Computed values

Calculations on RuMoCN (P63mc, No. 186) with SevenNet-l3i5 (machine-learned potential) yield a wavenumber of the lowest-lying optical phonon at the Brillouin zone centre (negative if imaginary) of -103.2 1/cm. Calculations on scandium antimonide (P63/mmc, No. 194) with GGA-PBEsol (remark: doubtful) yield a DOS near EF (about ±0.2 eV) of 0.112 states/eV per atom. Calculations on ordered Sn0.125Si0.375Ge0.5 (Amm2, No. 38) (-2.4% isotropic strain within the (010) plane) with MACE-MPA-0 (machine-learned potential) yield a strain energy per atom of 10.75 meV/atom and a ⟨σ∥⟩ (tension positive) of -3.139 GPa. Calculations on ordered WS0.5Se1.5 (P-6m2, No. 187) (P-6m2 chemical order, 20% hetero-pairs) with PBE+D3(BJ) yield a relative energy vs. the P-3m1 ordering with 20% heteroatomic pairs of -0.002 meV/atom.